DFT results

crystal & symmetry & case & theory & remark & Arrhenius activation energy of the basal-plane mass-transport diffusion coefficient of W (not the tracer coefficient) at 300 °C [eV] & log10 of the mass-transport (not tracer) diffusion coefficient of W in cm²/s at 100 °C in the basal plane & log10 of the mass-transport (not tracer) diffusion coefficient of W in cm²/s at 300 °C in the basal plane & log10 of the mass-transport (not tracer) diffusion coefficient of W in cm²/s at 400 °C in the basal plane \\
\hline
WSi2 (tungsten disilicide) & I4/mmm, No. 139 & Si excess of 0.2 at.% & RPBE + transition-state theory with r2SCAN vibrations & the same calculation in r2SCAN missed its lab check on diffusion in compounds; a lower path may exist; may not be converged with the cell's size & 5.06 & -71.6 & -47.7 & -41.1 \\